First-principles data

r²SCAN-D4/SMD//B3LYP-D4 predicts that acetic acid-induced Ge–O scission in Ge(OH)3-OGe(OH)3 (a cluster mimicking GeO2) in aqueous medium (3 further explicit waters, etchant at 1 mol/L, associative path) (remark: this method missed its lab check) has a ΔG of the reactant complex vs. separated reactants (25 °C) of 2.0 kJ/mol, a ΔG of TS1 for Ge-O bond formation at 25 °C with respect to the separate reactants of 31.7 kJ/mol, a Gibbs free energy of the first intermediate (adduct) relative to the separated reactants at 25 °C of 14.1 kJ/mol, a ΔG(separated reactants → TS2) at 25 °C (H transfer) of 18.3 kJ/mol, a ΔG of the second intermediate vs. separated reactants (adduct, 25 °C) of 21.5 kJ/mol and a free energy of the third transition state (Ge-O bond breaking) with respect to the isolated reactants at 25 °C of 35.0 kJ/mol.
transition-state theory on optB88-vdW//r²SCAN+rVV10 gives tetrakis(dimethylamido)molybdenum adsorbed on Si(100)-(2×1), with one H on each dimer atom (1.18 nm² cell) (remark: not checked against measurements; an electron probably moves on adsorption) an Arrhenius Ea for molecular desorption at 250 °C of 0.81 eV, a log10 k_des (k_des in s⁻¹) for desorption of the intact molecule at 150 °C of 8.6, a log10 k_des (k_des in s⁻¹) for desorption of the intact molecule at 250 °C of 10.5, a log10 k_des (k_des in s⁻¹) for desorption of the intact molecule at 350 °C of 11.7 and a log10 k_des (k_des in s⁻¹) for desorption of the intact molecule at 450 °C of 12.6.
binary-encounter-Bethe (BEB) theory on Hartree-Fock orbitals with an ωB97M-V threshold gives gaseous B(NH2)3 (name: triaminoborane) (remark: not checked against measurements) a kiz (Maxwellian, Te = 2 eV) of 3.7e-16 m³/s, a kiz (Maxwellian, Te = 3 eV) of 2.5e-15 m³/s, a kiz (Maxwellian, Te = 5 eV) of 1.4e-14 m³/s and a kiz (Maxwellian, Te = 10 eV) of 6.8e-14 m³/s.
optB88-vdW//r²SCAN+rVV10 predicts that the reaction PH2(tBu) → C4H10P* + H* (by P-H scission, with the H going to the surface's O, opening one of the surface's Si-O bonds; PH2(tBu) = (tert-butyl)phosphine) on amorphous SiO2 with 4.1 OH per nm² (1.45 nm² cell) (remark: r2SCAN+rVV10 missed its lab check on barriers; a lower path may exist; one patch of a glass that a learned potential made; the slab has a lower form) has an activation energy from the adsorbed state of 2.52 eV and a transition-state level, with the zero of energy at the separated reactants of 1.49 eV.
HSE06 + one-dimensional multiphonon theory gives a hafnium dopant on an indium site paired with a vacancy on the oxygen sublattice in InGaZnO4 (P2/m, #10) (with its cations ordered, on the In site with 6 O neighbours at a mean 2.19 Å and the O site with 1 Ga + 3 In neighbours at a mean 2.15 Å, net spin 1 μB at charge +2 and 0 μB at charge +1, in a metastable form at charge +1) (remark: one charge is never the lowest (negative U); the pair isn't bound at some charges; from an extrapolated curve; near or past the s-wave limit, so it only shows fast capture; such values missed their lab check badly, and real capture can be far faster) an electron capture cross section by direct multiphonon emission at 300 K for the defect in charge state +2 of 1.4e-12 cm², an electron capture cross section by direct multiphonon emission at 150 K for the defect in charge state +2 of 1.6e-12 cm², an electron capture cross section by direct multiphonon emission at 450 K for the defect in charge state +2 of 1.2e-12 cm², a direct multiphonon rate coefficient for electron capture at T = 300 K into the defect with initial charge q = +2 of 3.3e-05 cm³/s and an activation energy of the electron capture cross-section near 300 K, charge state +2 of -0.01 eV.
LAK + Boltzmann transport with a constant relaxation time gives orthorhombic Ni3Sn2 (r2SCAN structure, axes b < a < c) (remark: the same calculation in r2SCAN missed its lab check on Hall coefficients for a constant mean free path) a low-field ordinary Hall constant at 295 K for a field applied along the a direction (positive if hole-like) of 1.60 ×10⁻¹⁰ m³/C, an ordinary low-field Hall coefficient RH for B ∥ b at 295 K (negative for electrons) of 3.62 ×10⁻¹⁰ m³/C, an ordinary part of the weak-field Hall coefficient at 295 K for H//c (RH < 0 if electron-like) of -1.08 ×10⁻¹⁰ m³/C and a directionally averaged low-field Hall coefficient R0 at T = 295 K of 1.38 ×10⁻¹⁰ m³/C.
ωB97M-V//ωB97X-D3(BJ) predicts that the gas-phase dissociation WO2(OMe)2⁻ → WO(OMe)2 + O⁻ (remark: not checked against measurements) has a D(0 K) of 6.24 eV.
GGA-PBEsol predicts that S substituting for Al at the coincidence interface of IrAl(110) with Ta-terminated WC-type TaN(0001) (one solute atom per 1.14 nm², matched at 9:16 surface cells, rotated by 5.9°, TaN strained by -0.4% and -4.2%) (remark: the same calculation in r2SCAN missed its lab check; an idealized interface, with no sites tried inside the TaN; the conductor would break within itself first) has a Rice-Wang ΔW_sep per solute, solute retained on the cleaved IrAl surface (< 0 embrittling) of -0.91 eV.
optB88-vdW//rev-vdW-DF2 predicts that VCl4 (P21/c) (remark: open d shells are described poorly without a U; only collinear orders in a small cell were searched) has a total magnetic moment per formula unit of 1 μB and a maximum local magnetic moment of 0.95 μB.
HSE gives V2P (Pnma, #62) (r2SCAN structure, axes b < a < c) a G/A (ballistic) across (111) of 0.572 ×10¹⁵ S/m².
PBE0-D3(BJ)//ωB97X-D3(BJ) predicts that the reaction GeH2(CF3)(g) + e⁻ → GeH2(g) + CF3⁻(g) (remark: not checked against measurements) has a thermodynamic threshold (T = 0 K) of 0.57 eV.
r²SCAN predicts that hydrogen in an interstitial position paired with oxygen in an interstitial position in diamond-cubic Ge (at the measured lattice, charge +1, C2 symmetry, atom: the defect's O, with 1 H and 2 Ge as neighbours) has a largest eigenvalue of the on-site force-constant matrix (all other atoms held fixed) of 48.9 eV/Å², a self-force constant along the middle principal axis with the rest of the lattice frozen of 25.9 eV/Å² and an on-site force constant along the softest direction (all other atoms fixed) of 0.73 eV/Å².
rev-vdW-DF2 predicts that SiH3(ads) on NbSi2(10-12) with Si termination (remark: this method missed its lab check) has a formation energy ΔEf with respect to gaseous SiH4 and H2 of -0.91 eV.
r²SCAN gives interstitial H in amorphous In-Ga oxide (In:Ga = 1:5) (180-atom sample no. 3, Fermi level at the conduction band minimum, against ½H2) (remark: a learned potential made the glass; the activation energy is too high, to judge by measurements) an E_f + Em (lowest formation energy, long-range migration barrier), q = +1 of 0.41 eV.
r²SCAN predicts that a rhenium dopant on a hafnium site in m-HfO2 (net spin 1 μB at charge -2 and 0 μB at charge -3, in a metastable form at charge -2) (remark: one charge is never the lowest (negative U)) has a mass-weighted atomic displacement between the relaxed -2 and -3 charge states of 2.14 amu^½ Å and a maximum displacement of any atom between the q = -2 and q = -3 geometries of 0.11 angstrom.
CCSD(T)//ωB97X-D3(BJ) gives the SiHCl⁺ + I + 2e⁻ channel in electron ionization of gaseous SiHClI (remark: not checked against measurements) a thermodynamic threshold (T = 0 K) of 10.98 eV.
r²SCAN gives TiN (Fm-3m, #225) (in tension along [210], other stresses relaxed) a transverse strain perpendicular to the loading direction and to [001] at 1% tensile strain of -0.3 %, a transverse strain perpendicular to the loading direction and to [001] at 2.5% tensile strain of -0.6 %, a transverse strain perpendicular to the loading direction and to [001] at 5% tensile strain of -1.2 %, a transverse strain perpendicular to the loading direction and to [001] at 7.5% tensile strain of -1.7 % and a transverse strain perpendicular to the loading direction and to [001] at 10% tensile strain of -2.2 %.
transition-state theory on HSE06-D3(BJ)//r²SCAN+rVV10 gives the reaction N-H* + Ru(dmpd)2 → N-Ru(dmpd)* + Hdmpd (Ru(dmpd)2 = bis(2,4-dimethylpentadienyl)ruthenium) at a full inhibitor layer of acetylacetone (enol) (bound by Hacac + NH2* → C5H7O2* + NH3; 3.4 per nm²) on a-Si3N4 with an areal density of 4.3 per nm² for NH2 and 4.3 per nm² for NH (1.16 nm² cell, gas at 10 Pa) (remark: not checked against measurements; from a constrained structure, not a true saddle; its edge-sharing tetrahedra may be unusually reactive; one patch of a glass that a learned potential made; the final products' energy is unknown; the slab has a lower form; with estimated vibrations) a log10(r_net / s⁻¹) per site at 150 °C, competing reactions neglected of -113.9, a log10(r_net / s⁻¹) per site at 250 °C, competing reactions neglected of -92.6 and a log10(r_net / s⁻¹) per site at 350 °C, competing reactions neglected of -78.0.
HISS predicts that N occupying the oxygen site in amorphous 2:1:2 In-Ga-Zn oxide (remark: a learned potential made the glass; not checked against measurements, and a related check on crystals missed; a single hole may be bound too weakly) has a standard deviation over sites of the effective correlation energy U of 0.68 eV.
rev-vdW-DF2 on r²SCAN+rVV10 geometries predicts that one B atom on pristine 2D SiO2 (freestanding hexagonal bilayer) (remark: r2SCAN+rVV10 missed the one such barrier measured; partly strain, at r2SCAN+rVV10's lattice constant) has an energy barrier for passing through the sheet from the landing site of 0.22 eV, a transition-state energy for permeation relative to the free atom of 0.00 eV and a barrier to pass through the sheet from its deepest site of 0.36 eV.
B2GP-PLYP-D3(BJ)//ωB97X-D3(BJ) predicts that the gas-phase dissociation SeEtCl → SeCl + C2H5 (remark: not checked against measurements) has a bond dissociation energy D_0 of 2.55 eV.
B2GP-PLYP-D3(BJ)//ωB97X-D3(BJ) gives the gas-phase dissociative ionization e⁻ + InCl2(NHtBu) → InCl2 + NHtBu⁺ (rearranged) + 2 e⁻ (remark: not checked against measurements) a thermodynamic threshold (T = 0 K) of 7.69 eV.
rev-vdW-DF2 predicts that the reaction CH3N(CH2)CH2CN(CH3)CH3* + O* → CH3N(CH)CH2CN(CH3)CH3* + OH* on the Ni(111) surface has a length of the breaking C-H bond in the transition state of 1.50 angstrom, a H-O bond length in the transition state (forming bond) of 1.25 angstrom, a magnitude of the TS imaginary frequency with the slab atoms held fixed of 1604 1/cm, a Bader charge on the adsorbate in the transition state (net) of -1.21 e and a zero-point vibrational energy correction to the forward reaction barrier of -0.20 eV.
r²SCAN predicts that wurtzite Al0.67Sc0.33N with substitutional Hf (4.17% of cations) and substitutional C (4.17% of anions) (stress-free, one quasi-random Al30Sc16Hf2C2N46 cell) (remark: the same calculation in r2SCAN+rVV10 missed its lab check) has a high-frequency dielectric constant perpendicular to the c axis of 5.21 and a high-frequency relative permittivity ε∞ along c of 5.55.